{"compound": "HN(CH3)2 adsorbed on N-terminated ε-TaN(10-11)", "method": "detailed balance with unit sticking on optB88-vdW//rev-vdW-DF2", "remark": "the same calculation in rev-vdW-DF2 missed its lab check on binding energies", "log10 of the desorption rate constant in s⁻¹ at 200 °C": -3.4, "log10 of the desorption rate constant in s⁻¹ at 300 °C": 0.0, "log10 of the desorption rate constant in s⁻¹ at 400 °C": 2.5}
{"compound": "InGaZnO₄ (IGZO)", "space_group": "P2/m, #10", "system": "tin substituting for gallium paired with a gallium vacancy, Ga and Zn ordered in rows, charge -1, spin 1/2, about C1 symmetry, nucleus: Zn with 4 O at 1.96 to 1.99 Å, 1.99 Å from the atom with the most spin", "method": "PBEsol on HSE06 geometries", "remark": "this charge is never the stable one; the isotropic part lacks core polarization", "isotropic hyperfine coupling constant of ⁶⁷Zn [MHz]": -13.5, "⁶⁷Zn dipolar hyperfine coupling T (A∥ = a_iso + 2T) [MHz]": -2.53}
{"compound": "O-site N dopant in amorphous InGaZnO (In/Ga/Zn = 2/2/1)", "system": "at an O site originally bonded to In at 2.04 Å, In at 2.06 Å, In at 2.07 Å, Fermi level at the conduction band minimum, against ½N2 and ½O2", "method": "DD-PBE0", "remark": "a learned potential made the glass; not checked against measurements, and a related check on crystals missed; one site in one model", "energy of formation for charge state +1 [eV]": 6.32, "energy of formation for charge state -1 [eV]": 3.37}
{"compound": "beta-Si3N4", "space_group": "P63/m", "system": "C on N's site next to Ge on Si's site, charge 0, spin 1/2, on the N site with 3 Si at a mean 1.73 Å, about Cs symmetry, nucleus: N with 3 Si at 1.73 Å, 2.88 Å from the atom with the most spin, mean of 2 alike", "method": "HSE06 hybrid DFT", "¹⁴N principal hyperfine coupling constant (smallest in magnitude) [MHz]": 1.47, "nitrogen-14 hyperfine interaction tensor eigenvalue with the middle absolute value [MHz]": 1.51, "¹⁴N HFC tensor principal value of greatest magnitude [MHz]": 3.98, "core-polarization contribution to the ¹⁴N isotropic hyperfine coupling constant [MHz]": -0.61}
{"compound": "methylated a-SiO₂ slab modeling SiOCH, bearing 2.8 Si-CH₃ groups and 1.4 OH groups per nm²", "system": "reaction [C4H7O2]* + Ru(tmm)(CO)3 → [C4H7O2]Ru(tmm)(CO)2* + CO (Ru(tmm)(CO)3 = tricarbonyl(trimethylenemethane)ruthenium) at a full inhibitor layer of butanoic acid (bound by nPrCOOH + OH* → C4H7O2* + H2O; 0.7 per nm²), 1.45 nm² cell", "method": "HSE06-D3(BJ)//r2SCAN+rVV10", "remark": "not checked against measurements; an unconfirmed saddle; one patch of a glass that a learned potential made; the slab may have a lower form", "E_TS − E(separated reactants) [eV]": 1.37, "reaction barrier from the adsorbed state [eV]": 2.00}
{"compound": "surface vacancy on fcc Al(210)", "system": "ideal cut", "method": "RPBE + transition-state theory with r2SCAN vibrations", "remark": "the same calculation in r2SCAN missed its lab check on pure metals' adatoms; this ideal face wouldn't be stable in equilibrium", "base-10 logarithm of the defect diffusion coefficient (cm²/s) across [001] at 300 °C": -7.0}
{"compound": "t-phase HfO₂ (P42/nmc) with 6.25% Mg (cation-site basis) and 3.12% compensating O vacancies (O-site basis)", "system": "clamped to the polar phase's (001) plane at 0% biaxial strain, in its own lowest orientation, one quasi-random Hf30Mg2O62 cell", "method": "r2SCAN meta-GGA", "remark": "the same calculation in r2SCAN+rVV10 missed its lab check; the tetragonal cell is distorted, and is tetragonal only on average", "one third of the trace of the static dielectric tensor at fixed strain": 34.9, "static ε^S_33 in the film frame, with the fourfold axis in the film plane": 38.0, "smallest eigenvalue of the static ε_r tensor at zero strain change": 19.1, "intermediate principal static κ at fixed strain": 34.8, "highest principal static k value at fixed strain": 50.7}
{"compound": "RhSi", "space_group": "P213", "method": "r2SCAN + defect scattering theory", "remark": "not checked against measurements; only the initial slope, as a whole at.% may add far less", "ρ_0 per at.% excess Si (dilute limit, Rh vacancies) [μΩ·cm]": 200}
{"compound": "the gas-phase reaction GeH3(NiPr2) → GeH3 + NiPr2", "method": "a collision-limit estimate on PBE0-D3(BJ)", "remark": "not checked against measurements", "log10 k_∞ (s⁻¹), upper bound, 200 °C": -11.2, "log10 k_∞ (s⁻¹), upper bound, 300 °C": -5.9, "log10 k_∞ (s⁻¹), upper bound, 400 °C": -2.3}
{"compound": "gas-phase reaction TiCp(OMe)3 + HF → TiF(OMe)3 + CpH", "method": "r2SCAN-D4//PBE0-D3(BJ)", "remark": "not checked against measurements", "reaction enthalpy at 298 K [kJ/mol]": -52.3}
{"compound": "NH₃ adsorbed on NH-precovered Rh(111) with 7.9 NH per nm²", "system": "1.01 nm² cell", "method": "r2SCAN+rVV10//rev-vdW-DF2", "remark": "the same calculation in rev-vdW-DF2 missed its lab check on clean surfaces; the slab's lower magnetic state isn't used; it binds differently on the clean surface", "shift in adsorption energy vs. the clean surface (positive if weaker) [eV]": 0.89}
{"compound": "amorphous In-Ga-Zn oxide (In:Ga:Zn = 2:1:1)", "system": "H atom (neighbours Ga at 1.90 Å (which has 5 O); nearest O at 2.36 and 2.55 Å) with the most spin in its sphere at interstitial H (charge 0; as H on metal; nearest metals Ga at 1.9 Å, Zn at 2.6 Å, Ga at 2.7 Å, Ga at 2.8 Å and In at 2.9 Å)", "method": "LAK on r2SCAN geometries", "remark": "a learned potential made the glass; this form is never the stable one in HSE06", "l = 0 component of the spin population in the atom's PAW augmentation sphere [electrons]": 0.292}
{"compound": "model ruthenium native oxide, disordered RuO₂ on Ru(0001), OH density 3.8 per nm²", "system": "reaction O-H* + Ru(tmm)(CO)3 → O-Ru(CO)3(tmm·H)* (Ru(tmm)(CO)3 = tricarbonyl(trimethylenemethane)ruthenium) at a full inhibitor layer of (dimethylamino)trimethylsilane (bound by SiMe3(NMe2) + H* → SiC3H9* + C2H7N; 2.5 per nm²), less one molecule per cell,, 1.57 nm² cell", "method": "r2SCAN+rVV10", "remark": "one patch of a glass that a learned potential made; other bonds change too", "d_TS(H–C), reacting atoms [angstrom]": 1.40, "d_TS(Ru–O), reacting atoms [angstrom]": 2.95, "d_TS(O–H), reacting atoms [angstrom]": 1.34, "d_TS(Ru–C), reacting atoms [angstrom]": 2.34}
{"compound": "diamond cubic silicon", "system": "substitutional zirconium dopant, neutral, Zr relaxed off the site, 1e20 defects/cm³", "method": "HSE06 (partly with r2SCAN force constants) + T-matrix and Boltzmann transport", "remark": "the same calculation in r2SCAN missed its lab check; from a small supercell, whose images affect the defect strongly", "phononic thermal conductivity k_ph at 200 K [W/mK]": 91.3, "phononic thermal conductivity k_ph at 400 K [W/mK]": 51.6, "phononic thermal conductivity k_ph at 600 K [W/mK]": 37.7}
{"compound": "magnesium and silicon co-doped zinc blende GaN, 16.7 at.% Mg and 16.7 at.% Si on the cation sublattice", "system": "stress-free, one quasi-random Ga32Mg8Si8N48 cell", "method": "HSE06 on r2SCAN+rVV10 geometries", "remark": "this method missed its lab check", "calculated band gap (counting any defect levels) [eV]": 3.3}
{"compound": "short-circuited metal-ferroelectric-metal capacitor of P4mm BaTiO₃(001) with SrO-terminated SrRuO₃(001) as the metal", "system": "13 cation planes thick, ending in TiO2, cubic perovskite SrRuO3 strained to fit the film, abrupt single-domain model, at the interface that the polarization points toward", "method": "r2SCAN+rVV10", "remark": "not checked against measurements", "distance between the film's outermost cation plane and the first electrode plane [angstrom]": 1.88, "buckling of the interfacial electrode plane [angstrom]": 0.06, "areal Bader charge density of the nearer half of the electrode [e/nm²]": 1.01, "average net Bader charge of the outermost O in the film [e]": -1.31, "largest outward offset of the film's O from its terminal cation layer [angstrom]": -0.03}